At the rev-vdW-DF2 level, TaWInC [P-6m2] shows a heat of formation of -0.13 eV/atom.